crystal	space group	system	functional	result
monoclinic MgTi3O5	Cm, monoclinic	-	r2SCAN	cell volume per atom 10.1 Å³ per atom
Ba4HgZnP4	Cm	-	r2SCAN+rVV10	cell volume per atom 30.1 Å³ per atom
tetragonal CrIrSbO6	P-42_1m, tetragonal	-	r2SCAN	D_calc 7.93 g/cm3; signed distance to the hull of all other phases (positive above) 39 meV/atom; cohesion energy 4.94 eV/atom
rhombohedral PdPtF6	R-3, rhombohedral	transition: Curie	r2SCAN fit to orders, mean field	Curie temperature TC in the mean-field approximation (energy-mapping method) 60 K
tetragonal Sr2CrMn2As2O2	I4/mmm, tetragonal	-	r2SCAN	cell volume per atom 17.6 Å³ per atom
RaBaPbTeO6	R3	-	HSE06	cell volume per atom 17.3 Å³ per atom
orthorhombic WO2	Pmn2_1, orthorhombic	-	r2SCAN	net magnetic moment μ 0.00 μB per atom
rhombohedral C3O3N3Cl3	R32, rhombohedral	-	r2SCAN+D4	formation enthalpy -0.30 eV/atom
tetragonal LaAu2GeSi	I4mm, tetragonal	-	r2SCAN	shear modulus 46.2 GPa; modulus of elasticity 121 GPa
hexagonal MoCoPd6	P6_3/mmc, hexagonal	-	r2SCAN	formation enthalpy -0.02 eV/atom
tetragonal Na3Cu8Se8	P4/mmm, tetragonal	-	r2SCAN+rVV10	cell volume per atom 20.1 Å³ per atom
U3Ir4Ge4	Immm	-	r2SCAN	formation enthalpy -0.64 eV/atom